Computed values

The (10-10) facet of NiAs-type palladium monotelluride was studied in BEEF-vdW, on RPBE's structures, where its adsorption energy of H by BEEF-vdW equals 0.32 eV, its adsorption energy of S by BEEF-vdW equals 0.33 eV and its adsorption energy of H less that of S by BEEF-vdW equals -0.01 eV. Within HSE06, SrPbBi2TiNb2O12 in I4mm is found to have a calculated band gap of 2.38 eV.